Task: estimate the DFT-r2SCAN result for the KLuO2 (11-20) surface (space group R-3m) (t_film = 10.1 Å).
Answer: γ_surf 1.27 J m⁻²

Task: estimate the DFT-r2SCAN result for the ordered Mg0.4Zn0.6Te (100) surface (space group I-4m2) (t_film = 6.6 Å).
Answer: γ_surf 0.36 J m⁻²

Task: estimate the DFT (LDA) result for the PbSbO2I (100) surface (space group Cmcm) (t_film = 8.6 Å) (remark: doubtful: it includes the strain energy of another functional's geometry).
Answer: γ_surf 0.62 J m⁻²

Task: estimate the PET-OMAD-S (machine-learned potential) result for the (11-20) surface of Ca2RhAl (space group R3m) (8.4 Å film).
Answer: γ_surf 0.81 J m⁻²

Task: estimate the DFT-r2SCAN result for the Li4CuNBr2 (100) surface (space group Immm) (t_film = 7.3 Å).
Answer: γ_surf 0.78 J m⁻²

Q: What does DFT-r2SCAN give for the MgRuNiAl (110) surface (space group F-43m) (t_film = 8.4 Å)?
A: The γ_surf is 2.01 J m⁻².

Task: estimate the N12 result for the Cu2GeS3 (100) surface (space group Imm2) (t_film = 7.5 Å) (remark: doubtful: it includes the strain energy of another functional's geometry).
Answer: γ_surf 0.26 J m⁻²

Task: estimate the PET-OMat-S (machine-learned potential) result for the (100) surface of MgCd4Se5 (space group I-4) (4.8 Å film).
Answer: γ_surf 0.42 J m⁻²

Q: What does MACE-MPA-0 (machine-learned potential) give for the MgYRh4Sb2 (11-20) surface (space group R-3m) (t_film = 6.7 Å)?
A: The γ_surf is 1.07 J m⁻².

Task: estimate the DFT (LDA) result for the (010) surface of MgPt2Si2 (space group C2/m) (13.7 Å film) (remark: doubtful: it includes the strain energy of another functional's geometry).
Answer: γ_surf 2.25 J m⁻²

Q: What does DFT-PBEsol give for the (110) surface of MnFe8 (space group I4/mmm) (5.9 Å film)?
A: The γ_surf is 3.01 J m⁻².

Task: estimate the PET-MAD-S 1.6 (machine-learned potential) result for the Ca4Mg3 (10-10) surface (space group R-3) (t_film = 8.6 Å).
Answer: γ_surf 0.62 J m⁻²

Q: What does DFT-r2SCAN give for the AuInSb (11-20) surface (space group P3m1) (t_film = 6.1 Å)?
A: The γ_surf is 0.52 J m⁻².

Task: estimate the SevenNet-l3i5 (machine-learned potential) result for the Ag2Cu3In (010) surface (space group Cm) (t_film = 9.1 Å).
Answer: γ_surf 0.97 J m⁻²

Task: estimate the PET-MAD-S 1.6 (machine-learned potential) result for the Ir3CuZn4 (100) surface (space group I4/mmm) (t_film = 4.2 Å).
Answer: γ_surf 1.72 J m⁻²

Task: estimate the HISS result for the BiVO4 (010) surface (space group Pbcn) (t_film = 11.9 Å) (remark: doubtful: it includes the strain energy of another functional's geometry).
Answer: γ_surf 0.24 J m⁻²

Task: estimate the DFT (LDA) result for the Ag2Cu7Al3 (010) surface (space group Imm2) (t_film = 16.6 Å) (remark: doubtful: it includes the strain energy of another functional's geometry).
Answer: γ_surf 1.99 J m⁻²

Q: What does DFT-PBEsol give for the (11-20) surface of PdGaO2 (space group R-3m) (4.4 Å film)?
A: The γ_surf is 1.42 J m⁻².

Q: What does PET-OMat-S (machine-learned potential) give for the triclinic RhBi2 (010) surface (t_film = 12.8 Å)?
A: The γ_surf is 0.55 J m⁻².

Q: What does r2SCAN+SOC give for the Au3Cu (10-10) surface (space group P63/mmc) (t_film = 9.7 Å) (remark: doubtful: it includes the strain energy of another functional's geometry)?
A: The γ_surf is 1.03 J m⁻².

Q: What does PET-MAD-S 1.6 (machine-learned potential) give for the NbSiSb (101) surface (space group P4/nmm) (t_film = 13.3 Å)?
A: The γ_surf is 1.65 J m⁻².

Task: estimate the PET-OMAD-S (machine-learned potential) result for the TaCuGe (001) surface (space group Pnma) (t_film = 11.1 Å).
Answer: γ_surf 1.99 J m⁻²

Q: What does DFT-PBEsol give for the Cs2BaI4 (001) surface (space group C2/m) (t_film = 9.3 Å)?
A: The γ_surf is 0.10 J m⁻².

Q: What does SevenNet-l3i5 (machine-learned potential) give for the ScV2B6 (10-10) surface (space group P6/mmm) (t_film = 18.1 Å)?
A: The γ_surf is 3.24 J m⁻².

Q: What does DFT-PBEsol give for the (110) surface of BaAgAlH6 (space group F-43m) (5.4 Å film)?
A: The γ_surf is 0.33 J m⁻².

Task: estimate the SevenNet-l3i5 (machine-learned potential) result for the BeCd2O3 (110) surface (space group Cmc21) (t_film = 5.0 Å).
Answer: γ_surf 1.07 J m⁻²

Task: estimate the DFT-r2SCAN result for the CdAlSbS (11-20) surface (space group R3m) (t_film = 10.6 Å).
Answer: γ_surf 0.48 J m⁻²

Task: estimate the DFT-PBEsol result for the (110) surface of MoPt (space group Pmma) (4.6 Å film).
Answer: γ_surf 2.88 J m⁻²

Q: What does DFT-PBEsol give for the (101) surface of Ca5Ag4Zn (space group P4/mmm) (7.2 Å film)?
A: The γ_surf is 0.82 J m⁻².

Task: estimate the HSE12s result for the ZrTaCoSi2 (100) surface (space group I-4m2) (t_film = 5.7 Å) (remark: doubtful: it includes the strain energy of another functional's geometry).
Answer: γ_surf 2.18 J m⁻²

Task: estimate the DFT-r2SCAN result for the La2Ni2Ga (010) surface (space group C2/c) (t_film = 5.5 Å).
Answer: γ_surf 0.97 J m⁻²

Task: estimate the DFT-r2SCAN result for the Ca4O3F2 (110) surface (space group C2/m) (t_film = 12.6 Å).
Answer: γ_surf 1.58 J m⁻²